Relaxed structures from a DFT study of interstitial O near the interface of amorphous ZrO2 on amorphous Al2O3

They can include metastable forms and reference structures, such as a clean host or a free molecule. Learned potentials proposed many of the starting structures, and made any amorphous part.

A periodic cell (Al52O159Zr40), relaxed in r2SCAN:
251
Lattice="11 0 0 0 11 0 0 0 23.5601" pbc="T T T"
O 0.67 4.496 0.148
Al 3.255 7.126 0.091
Zr 10.988 6.546 0.178
Zr 4.594 2.245 0.415
Zr 1.079 9.458 0.381
O 9.572 3.076 0.524
O 2.277 0.139 0.575
O 3.693 5.407 0.575
O 6.936 7.241 0.569
Zr 8.098 1.757 0.795
O 10.023 8.26 1.046
Zr 7.969 8.896 1.061
Zr 4.442 9.978 1.057
O 1.602 7.553 1.31
O 4.33 7.78 1.428
O 8.563 10.896 1.393
O 7.442 5.016 1.535
O 0.808 1.917 1.671
Zr 5.368 5.806 1.84
O 6.269 9.819 1.781
O 4.318 1.061 1.986
O 5.013 3.656 1.98
O 10.213 5.845 2.118
Zr 10.996 3.786 2.162
O 0.708 9.82 2.384
O 6.957 1.595 2.577
O 3.291 9.86 2.731
Zr 2.071 0.595 2.768
Zr 10.627 8.055 3.042
O 1.621 4.3 3.063
O 8.467 8.921 3.112
Zr 8.288 5.333 3.334
Zr 2.958 7.911 3.272
O 3.932 6.137 3.368
O 6.634 6.677 3.39
Zr 7.42 10.769 3.47
Zr 5.194 2.384 3.57
O 9.495 3.597 3.571
O 1.228 7.049 3.946
O 3.307 1.592 4.115
O 9.086 0.73 4.183
O 6.954 3.914 4.195
O 9.388 6.95 4.383
O 0.988 0.749 4.473
O 6.046 9.555 4.469
Zr 2.673 4.976 4.594
O 4.42 3.908 4.69
Zr 7.465 7.926 4.875
Zr 8.368 2.502 5.012
O 10.904 8.967 4.952
O 6.505 1.426 5.134
O 3.435 8.369 5.183
Zr 10.418 10.834 5.518
O 1.816 3.394 5.644
O 8.468 9.681 5.631
O 7.533 5.979 5.72
Zr 2.364 1.413 5.976
Zr 5.851 4.752 5.972
Zr 10.94 7.142 6.033
O 1.635 5.911 6.171
Zr 4.786 9.448 6.156
O 4.176 0.422 6.301
O 10.052 1.96 6.274
O 10.223 5.178 6.293
O 4.194 5.907 6.472
O 7.724 3.461 6.701
O 6.517 8.311 6.67
O 1.335 10.858 6.772
O 4.882 3.258 7.18
Zr 0.768 4.136 7.225
Zr 5.792 1.428 7.424
O 1.117 8.087 7.443
Zr 8.517 5.258 7.534
O 7.818 0.81 7.642
O 9.39 7.334 7.641
Zr 7.84 9.694 7.572
O 9.962 10.456 7.577
Zr 2.905 6.907 7.676
O 1.61 2.33 7.918
O 5.851 10.367 7.934
O 6.456 5.305 7.979
O 3.772 8.756 7.986
Zr 9.589 1.616 8.25
O 10.039 3.739 8.428
Zr 0.796 9.875 8.45
O 1.564 5.472 8.566
O 4.041 1.032 8.914
Zr 5.115 4.241 9.011
O 6.221 2.447 9.206
O 4.117 6.081 9.438
O 0.053 0.75 9.521
O 8.44 9.299 9.487
Zr 4.351 10.064 9.55
O 8.643 5.595 9.571
Zr 2.28 1.792 9.792
O 3.237 3.664 9.781
O 2.239 10.438 9.836
Zr 9.527 7.459 9.889
O 8.977 2.179 10.127
O 0.109 8.729 10.051
O 5.821 8.515 10.166
O 2.325 7.423 10.333
Zr 2.15 5.352 10.518
Zr 9.641 4.064 10.621
O 0.856 3.713 10.655
O 5.871 10.973 10.703
Zr 5.639 1.918 11.081
O 5.617 4.081 11.055
O 10.717 6.079 11.095
Zr 4.515 7.284 11.096
Zr 7.333 9.63 11.175
Zr 10.23 0.855 11.458
O 3.726 1.635 11.461
O 3.726 9.136 11.494
O 8.513 7.86 11.575
Zr 1.608 8.962 11.593
O 1.32 1.444 11.78
O 8.265 0.349 11.923
O 8.274 4.47 12.139
O 6.223 6.591 12.212
O 10.208 2.732 12.284
Al 6.555 4.853 12.264
O 3.297 5.939 12.254
O 10.981 10.107 12.306
Al 0.918 3.18 12.386
Al 2.771 1.234 12.923
O 6.513 2.125 12.904
Al 10.83 6.29 12.877
Al 7.639 7.361 13.094
O 1.183 7.472 13.066
O 0.727 4.789 13.221
O 7.059 9.122 13.165
O 2.153 10.471 13.414
Al 8.151 1.363 13.488
O 2.264 2.91 13.57
O 9.156 6.317 13.667
O 4.298 0.655 13.797
O 9.834 0.739 13.863
Al 2.789 6.604 13.876
O 6.627 4.622 14.025
Al 8.422 4.559 14.129
Al 0.342 10.675 14.058
O 3.601 8.207 14.207
Al 5.666 1.559 14.369
O 8.669 2.829 14.448
Al 3.643 10.038 14.41
O 7.076 0.505 14.715
O 4.446 5.938 14.739
Al 6.934 9.74 14.819
Al 1.549 4.074 14.868
O 6.875 7.318 14.856
O 0.889 1.203 15.037
Al 10.248 2.123 15.064
Al 5.067 7.592 15.112
Al 5.431 4.622 15.3
O 1.975 5.79 15.304
O 5.26 9.547 15.39
O 10.821 9.665 15.409
O 5.238 2.814 15.545
O 10.846 3.818 15.49
O 8.423 5.18 15.935
O 8.217 9.186 15.904
O 3.127 10.85 15.934
Al 8.255 7.268 16.058
Al 2.176 1.348 16.218
O 2.377 3.185 16.237
O 10.015 7.061 16.307
O 9.731 1.247 16.516
Al 10.192 5.143 16.598
Al 9.319 10.454 16.573
Al 0.043 8.448 16.669
O 4.826 7.62 16.91
O 5.805 4.766 17.091
Al 2.147 6.15 17.101
Al 4.298 10.35 17.187
O 1.6 7.893 17.327
Al 5.522 2.614 17.352
O 3.953 6.561 17.36
O 5.322 0.846 17.566
O 7.287 2.888 17.61
Al 7.617 4.791 17.577
O 0.587 5.494 17.594
O 7.505 6.898 17.659
O 8.03 0.12 17.798
Al 8.643 1.789 17.753
O 10.307 9.665 17.823
O 2.392 1.454 17.94
Al 2.429 3.28 18.073
O 9.47 4.337 18.104
O 5.554 9.531 18.194
O 2.887 5.036 18.414
Al 6.11 7.894 18.359
O 2.959 10.036 18.387
Al 4.697 5.206 18.54
O 4.329 3.167 18.579
Al 6.515 10.91 18.576
Al 2.129 8.602 18.863
O 0.931 3.428 19.107
Al 0.065 5.027 19.275
O 9.191 2.008 19.394
O 7.59 5.056 19.394
O 5.424 6.656 19.426
Al 10.635 10.302 19.439
Al 2.595 0.464 19.473
Al 8.059 6.77 19.631
O 7.417 8.498 19.589
O 9.774 6.769 19.722
O 0.787 0.553 19.809
Al 8.757 3.761 19.815
O 0.667 8.929 19.823
O 1.094 6.175 20.226
O 3.022 7.87 20.168
O 6.606 0.484 20.252
O 2.657 2.026 20.405
Al 0.876 2.25 20.405
O 5.257 4.459 20.439
Al 3.914 3.238 20.524
Al 0.033 7.518 20.645
O 9.338 10.638 20.557
Al 8.223 1.213 20.718
O 10.162 4.227 20.787
O 3.66 10.621 20.766
O 7.739 2.957 21.037
Al 2.666 6.255 21.024
Al 5.678 6.051 21.201
Al 7.17 8.655 21.341
Al 5.186 0.282 21.446
O 2.92 4.49 21.395
O 7.307 6.871 21.416
Al 3.909 8.846 21.391
O 4.955 2.215 21.582
O 5.607 9.363 21.649
Al 6.288 3.429 21.816
O 4.287 6.94 21.961
O 0.376 2.385 22.117
O 0.032 8.085 22.324
Al 9.467 10.541 22.323
O 8.437 0.952 22.473
Al 10.285 3.843 22.577
O 6.26 5.007 22.631
O 8.302 9.234 22.577
O 1.908 6.351 22.684
O 9.363 5.515 22.959
O 3.062 8.912 23.047
Al 2.441 4.53 23.145
O 0.003 10.924 23.059
O 5.042 0.33 23.218
Al 7.655 5.79 23.393
Al 1.214 1.517 23.499
O 6.541 2.638 23.468
O 2.696 2.757 23.472

A periodic cell (Al52O159Zr40, charge -2), relaxed in r2SCAN:
251
Lattice="11 0 0 0 11 0 0 0 23.5601" pbc="T T T"
O 0.678 4.503 0.129
Zr 10.983 6.556 0.141
Al 3.23 7.094 0.079
Zr 1.096 9.446 0.394
Zr 4.613 2.372 0.469
O 9.617 3.106 0.53
O 3.686 5.369 0.528
O 2.31 0.137 0.576
O 7.074 7.254 0.586
Zr 8.13 1.803 0.835
Zr 4.487 9.977 0.952
O 10.087 8.298 1.056
Zr 8.026 8.944 1.063
O 1.639 7.495 1.275
O 4.358 7.742 1.378
O 8.577 10.945 1.464
O 7.437 4.981 1.603
O 0.855 1.925 1.672
O 6.285 9.826 1.759
Zr 5.343 5.83 1.873
O 4.273 1.164 2.01
O 5.018 3.724 2.046
O 10.216 5.863 2.115
Zr 10.998 3.798 2.151
O 0.824 9.737 2.433
O 6.926 1.611 2.582
O 3.388 9.869 2.651
Zr 2.133 0.593 2.763
O 1.612 4.304 3.075
Zr 10.624 8.004 3.059
O 8.475 8.915 3.118
Zr 2.932 7.947 3.209
Zr 8.261 5.309 3.413
O 3.901 6.163 3.358
O 6.61 6.669 3.401
Zr 7.394 10.78 3.466
Zr 5.183 2.391 3.616
O 9.477 3.574 3.559
O 1.234 7.023 3.928
O 9.078 0.71 4.187
O 3.315 1.582 4.16
O 6.934 3.896 4.246
O 9.365 6.924 4.396
O 1.004 0.721 4.468
O 6.042 9.53 4.46
Zr 2.644 5.013 4.607
O 4.39 3.928 4.714
Zr 7.446 7.932 4.878
Zr 8.348 2.471 5.029
O 10.884 8.931 4.965
O 6.502 1.384 5.108
O 3.398 8.442 5.1
Zr 10.419 10.814 5.511
O 1.82 3.388 5.647
O 8.456 9.66 5.639
O 7.496 5.957 5.726
Zr 2.346 1.39 6
Zr 5.786 4.761 6.028
Zr 10.897 7.128 6.069
Zr 4.754 9.423 6.149
O 1.597 5.909 6.187
O 4.168 0.388 6.287
O 10.042 1.937 6.265
O 10.184 5.147 6.273
O 4.154 5.947 6.46
O 7.723 3.419 6.728
O 6.497 8.293 6.668
O 1.308 10.83 6.778
O 4.863 3.224 7.215
Zr 0.728 4.106 7.209
Zr 5.737 1.383 7.503
Zr 8.483 5.212 7.53
O 1.087 8.074 7.459
O 7.781 0.792 7.647
O 9.367 7.304 7.626
Zr 7.814 9.683 7.576
O 9.929 10.441 7.564
Zr 2.853 6.89 7.746
O 1.541 2.3 7.91
O 6.41 5.243 8.006
O 3.748 8.73 7.962
O 5.826 10.328 7.954
Zr 9.562 1.599 8.249
O 10.003 3.72 8.415
Zr 0.743 9.862 8.471
O 1.5 5.432 8.555
O 3.941 0.964 8.836
Zr 5.099 4.148 9.096
O 6.139 2.343 9.305
O 4.109 6.016 9.433
O 10.994 0.715 9.522
O 8.586 5.566 9.548
O 8.417 9.277 9.485
Zr 4.301 10.035 9.558
Zr 2.232 1.764 9.793
O 3.189 3.635 9.756
O 2.185 10.413 9.838
Zr 9.484 7.416 9.886
O 0.073 8.678 10.041
O 8.926 2.157 10.101
O 2.313 7.399 10.22
O 5.799 8.475 10.152
Zr 2.097 5.322 10.501
O 0.817 3.68 10.634
Zr 9.582 4.036 10.62
O 5.796 10.92 10.724
O 5.566 3.999 11.139
O 10.659 6.015 11.058
Zr 4.493 7.245 11.076
Zr 7.295 9.595 11.173
Zr 5.662 1.847 11.289
O 3.705 1.604 11.433
O 3.684 9.09 11.448
Zr 10.155 0.841 11.483
O 8.475 7.776 11.553
Zr 1.558 8.941 11.591
O 1.283 1.426 11.737
O 8.151 0.392 11.904
O 8.221 4.429 12.114
O 3.238 5.886 12.172
O 6.182 6.547 12.199
O 10.156 2.726 12.257
Al 6.512 4.807 12.329
O 10.928 10.093 12.252
Al 0.866 3.141 12.366
Al 10.765 6.241 12.839
Al 2.753 1.21 12.91
O 1.115 7.407 12.927
O 6.41 2.109 13.107
Al 7.599 7.296 13.115
O 7.126 9.062 13.122
O 0.686 4.76 13.194
O 2.097 10.486 13.353
Al 8.063 1.333 13.541
O 2.153 2.839 13.577
O 9.134 6.253 13.679
O 4.218 0.659 13.834
O 9.818 0.735 13.826
Al 2.725 6.554 13.781
O 6.653 4.682 14.082
O 3.413 8.162 14.097
Al 0.309 10.629 14.062
Al 8.417 4.541 14.21
Al 3.558 9.996 14.419
O 8.632 2.806 14.466
O 4.389 5.892 14.588
O 7.108 0.381 14.685
Al 5.557 1.432 14.745
Al 1.466 4.068 14.85
Al 6.877 9.639 14.777
O 6.833 7.323 14.89
Al 10.163 2.071 15.14
Al 4.85 7.568 15.107
O 5.186 9.377 15.119
O 0.754 1.13 15.186
O 1.934 5.806 15.228
O 0.013 9.372 15.181
Al 5.396 4.671 15.331
O 10.763 3.825 15.492
O 5.156 2.974 15.64
O 8.199 9.203 15.898
O 8.409 5.166 16.037
O 2.963 10.705 15.955
Al 8.167 7.343 16.144
Al 2.162 1.3 16.211
O 2.294 3.169 16.166
O 5.282 0.752 16.396
O 9.923 7.079 16.45
O 9.435 1.23 16.55
Al 0.009 8.492 16.635
Al 10.208 5.195 16.651
O 4.215 7.345 16.779
Al 8.962 10.493 16.797
Al 2.271 6.309 16.954
O 5.828 5.091 17.063
Al 4.271 10.556 17.259
O 1.549 7.923 17.368
Al 5.341 2.134 17.496
Al 7.515 4.684 17.533
O 0.732 5.468 17.513
O 7.068 2.882 17.655
O 7.289 7.249 17.688
O 10.284 9.804 17.744
Al 8.384 1.763 17.838
O 2.634 1.542 17.881
Al 2.555 3.408 17.921
Al 5.523 7.69 17.917
O 5.493 9.415 17.91
O 7.772 0.116 17.99
O 3.149 5.228 18.072
O 9.622 4.388 18.189
O 2.95 10.061 18.429
O 4.354 3.261 18.601
Al 4.865 5.056 18.602
O 4.979 0.72 18.766
Al 2.087 8.671 18.879
Al 6.465 10.46 19.006
O 1.216 3.482 19.142
Al 0.207 4.945 19.182
O 7.594 5.188 19.256
O 5.267 6.672 19.341
Al 2.974 0.537 19.431
O 9.078 2.123 19.376
Al 10.725 10.438 19.379
Al 7.816 7.092 19.475
O 0.939 0.637 19.668
O 9.51 7.17 19.746
O 7.228 8.96 19.737
Al 8.793 3.928 19.817
O 0.63 9.01 19.813
O 1.002 6.267 20.135
O 2.977 7.935 20.195
Al 1.069 2.229 20.39
O 2.811 1.978 20.508
Al 3.974 3.266 20.544
O 5.33 4.5 20.453
O 6.738 0.403 20.608
Al 10.907 7.611 20.586
O 9.48 10.818 20.554
Al 8.276 1.317 20.788
O 10.26 4.299 20.753
O 3.751 10.586 20.882
Al 2.589 6.323 20.973
O 7.853 3.121 21.137
Al 5.643 6.131 21.195
O 7.164 7.03 21.24
O 2.916 4.544 21.298
Al 5.207 0.397 21.546
Al 7.101 8.786 21.472
Al 3.902 8.858 21.459
O 5.027 2.325 21.652
Al 6.36 3.521 21.877
O 4.234 6.952 21.951
O 0.433 2.393 22.074
O 5.544 9.336 22.065
O 0.039 8.097 22.312
Al 9.541 10.612 22.294
O 8.569 1.054 22.539
Al 10.312 3.837 22.534
O 6.295 5.119 22.648
O 1.877 6.336 22.637
O 8.364 9.327 22.598
O 9.355 5.505 22.95
Al 2.43 4.537 23.076
O 3.003 8.892 23.076
O 0.057 10.948 23.088
O 5.091 0.485 23.305
O 2.713 2.777 23.43
Al 1.251 1.516 23.489
O 6.593 2.743 23.53
Al 7.699 5.729 23.532

A periodic cell (Al52O159Zr40, charge -1, net moment 1 μB), relaxed in r2SCAN:
251
Lattice="11 0 0 0 11 0 0 0 23.5601" pbc="T T T"
Al 3.508 7.088 -0.001
O 0.711 4.511 0.136
Zr 0.023 6.543 0.217
Zr 4.62 2.255 0.438
Zr 1.09 9.465 0.383
O 2.296 0.141 0.538
O 9.597 3.091 0.523
O 3.822 5.36 0.533
O 7.024 7.218 0.52
Zr 8.101 1.789 0.815
O 9.965 8.22 1.061
Zr 7.983 8.892 1.06
Zr 4.442 10.001 1.065
O 8.542 10.923 1.395
O 1.425 7.603 1.475
O 4.348 7.728 1.461
O 0.84 1.935 1.643
O 7.434 4.96 1.605
O 6.257 9.796 1.787
Zr 5.38 5.745 1.936
O 4.295 1.045 1.997
O 4.995 3.638 2.038
O 10.192 5.792 2.131
Zr 10.985 3.783 2.168
O 0.626 9.915 2.341
O 6.916 1.599 2.563
O 3.22 9.823 2.685
Zr 2.038 0.596 2.755
Zr 10.664 8.079 3.023
O 1.619 4.308 3.062
O 8.466 8.95 3.117
Zr 2.957 7.875 3.272
Zr 8.317 5.336 3.415
O 3.935 6.1 3.406
O 6.657 6.693 3.382
Zr 7.403 10.774 3.448
Zr 5.167 2.348 3.618
O 9.491 3.575 3.589
O 1.228 7.033 4.012
O 3.279 1.571 4.122
O 9.058 0.728 4.18
O 6.94 3.916 4.218
O 9.406 6.968 4.371
O 0.955 0.76 4.458
O 6.047 9.565 4.473
Zr 2.654 4.947 4.623
O 4.401 3.879 4.73
Zr 7.478 7.947 4.876
O 10.923 8.98 4.932
Zr 8.344 2.49 5.031
O 6.481 1.422 5.129
O 3.441 8.39 5.144
Zr 10.392 10.83 5.514
O 1.781 3.377 5.646
O 8.477 9.664 5.645
O 7.555 5.969 5.683
Zr 2.326 1.392 5.979
Zr 5.843 4.753 5.993
Zr 10.974 7.14 6.012
O 1.649 5.888 6.202
Zr 4.78 9.445 6.159
O 4.146 0.414 6.309
O 10.028 1.947 6.269
O 10.233 5.186 6.287
O 4.196 5.922 6.484
O 7.73 3.467 6.712
O 6.513 8.299 6.662
O 1.29 10.84 6.751
O 4.887 3.277 7.207
Zr 0.76 4.13 7.25
O 1.12 8.076 7.442
Zr 5.749 1.428 7.478
Zr 8.523 5.271 7.531
O 7.781 0.808 7.635
O 9.378 7.331 7.648
Zr 7.823 9.688 7.584
O 9.924 10.457 7.574
Zr 2.908 6.89 7.719
O 1.592 2.307 7.91
O 5.835 10.349 7.927
O 6.456 5.325 7.963
O 3.768 8.742 7.973
Zr 9.55 1.616 8.248
O 10.022 3.744 8.421
Zr 0.749 9.868 8.448
O 1.565 5.457 8.583
O 4.05 1.042 8.91
Zr 5.126 4.271 9.046
O 6.213 2.46 9.226
O 10.992 0.734 9.511
O 4.116 6.094 9.482
O 8.402 9.291 9.501
Zr 4.323 10.063 9.541
O 8.603 5.59 9.565
Zr 2.243 1.777 9.796
O 3.256 3.639 9.774
O 2.205 10.476 9.754
Zr 9.488 7.445 9.904
O 0.084 8.711 10.045
O 8.921 2.176 10.104
O 5.774 8.503 10.203
O 2.303 7.399 10.379
Zr 2.15 5.308 10.542
O 0.863 3.644 10.603
Zr 9.605 4.051 10.617
O 5.861 10.973 10.672
Zr 5.588 1.908 11.09
O 5.603 4.067 11.079
O 10.681 6.05 11.067
Zr 4.454 7.329 11.189
Zr 7.288 9.611 11.201
O 3.652 9.209 11.417
Zr 10.163 0.826 11.455
O 3.679 1.568 11.458
O 8.486 7.848 11.598
Zr 1.549 8.942 11.614
O 1.27 1.37 11.754
O 8.2 0.347 11.929
O 8.251 4.46 12.124
O 10.168 2.713 12.23
O 3.287 5.843 12.223
O 6.203 6.585 12.226
Al 0.881 3.118 12.336
Al 6.535 4.85 12.286
O 10.911 10.074 12.305
Al 2.721 1.158 12.919
O 6.431 2.104 12.923
Al 10.81 6.245 12.854
O 1.168 7.428 13.022
O 0.684 4.729 13.13
Al 7.604 7.351 13.133
O 7.019 9.112 13.185
O 2.085 10.411 13.426
Al 8.088 1.353 13.503
O 2.21 2.831 13.513
O 9.151 6.29 13.667
O 4.223 0.605 13.832
O 9.808 0.769 13.815
Al 2.82 6.547 13.836
O 3.75 8.155 13.911
O 6.637 4.617 14.041
Al 8.422 4.559 14.147
Al 0.272 10.662 14.066
Al 5.589 1.526 14.398
O 8.627 2.822 14.437
Al 3.572 9.954 14.445
O 7.013 0.487 14.714
O 4.447 5.883 14.664
Al 1.529 3.979 14.803
O 6.842 7.311 14.9
Al 6.861 9.724 14.85
O 0.835 1.161 15.082
Al 10.2 2.107 15.076
Al 4.986 7.544 15.141
O 2.038 5.62 15.158
Al 5.426 4.617 15.31
O 10.811 3.809 15.44
O 5.188 9.496 15.425
O 10.664 9.689 15.389
O 5.218 2.82 15.563
O 1.759 7.971 15.749
O 8.168 9.206 15.906
O 8.427 5.188 15.965
O 3.057 10.76 15.974
O 2.371 3.101 16.135
Al 8.222 7.361 16.118
Al 2.156 1.282 16.248
O 9.977 7.1 16.381
O 9.611 1.225 16.489
Al 10.224 5.187 16.571
Al 0.202 8.437 16.585
Al 9.358 10.396 16.571
O 4.375 7.414 16.802
Al 2.182 6.362 16.854
O 5.857 4.896 17.059
Al 4.323 10.297 17.209
Al 5.478 2.419 17.339
O 5.27 0.742 17.469
Al 7.637 4.668 17.517
O 0.706 5.464 17.464
O 7.226 2.853 17.556
Al 8.502 1.665 17.747
O 7.357 7.16 17.689
O 1.478 7.788 17.809
O 10.438 9.71 17.82
O 8.047 10.984 17.849
Al 2.484 3.428 17.9
O 3.154 5.21 17.927
O 2.441 1.553 17.952
Al 5.614 7.641 17.99
O 9.565 4.387 18.103
O 5.528 9.361 18.233
O 2.956 10.091 18.451
O 4.345 3.191 18.568
Al 4.816 5.014 18.565
Al 6.888 10.252 18.9
O 1.161 3.596 19.131
Al 2.103 8.739 19.074
Al 0.143 5.105 19.183
O 9.126 2.071 19.319
O 7.612 5.134 19.267
O 5.252 6.592 19.338
Al 8.03 6.97 19.444
Al 10.663 10.406 19.429
Al 2.634 0.555 19.466
O 0.805 0.685 19.75
O 9.758 6.851 19.666
O 7.678 8.863 19.689
Al 8.808 3.846 19.771
O 0.648 9.079 20.031
O 1.103 6.237 20.25
O 6.668 0.442 20.274
O 3.018 7.957 20.31
Al 0.935 2.364 20.384
O 5.309 4.432 20.423
O 2.693 2.033 20.503
Al 3.933 3.238 20.567
Al 10.993 7.568 20.649
O 9.408 10.808 20.583
Al 8.24 1.288 20.705
O 10.252 4.223 20.739
O 3.709 10.669 20.807
O 7.81 3.042 21.04
Al 5.738 6.064 21.119
Al 2.671 6.327 21.064
O 7.26 6.976 21.145
O 2.959 4.551 21.378
Al 7.233 8.707 21.386
Al 3.962 8.939 21.435
Al 5.253 0.323 21.453
O 5.023 2.235 21.592
O 5.659 9.393 21.703
Al 6.348 3.462 21.822
O 4.389 6.94 21.948
O 0.406 2.41 22.108
Al 9.473 10.634 22.333
O 0.062 8.042 22.372
O 8.407 1.017 22.491
O 6.401 5.068 22.546
Al 10.314 3.858 22.555
O 8.37 9.281 22.598
O 2.011 6.398 22.775
O 9.389 5.499 22.958
Al 2.486 4.547 23.149
O 3.142 8.896 23.103
O 0.015 10.944 23.079
O 5.089 0.361 23.242
Al 1.244 1.527 23.471
O 6.55 2.72 23.498
O 2.739 2.774 23.453
Al 7.719 5.691 23.529
